Computed values

Task: estimate the r2SCAN+rVV10 result for orthorhombic YWN₃ in Ama2 (remark: doubtful: it includes the strain energy of another functional's geometry).
Answer: formation energy per atom -1.24 eV per atom

Q: What does LAK give for orthorhombic Nb₂CSi in Pmm2 (remark: doubtful: it includes the strain energy of another functional's geometry)?
A: The formation energy per atom is -0.16 eV per atom.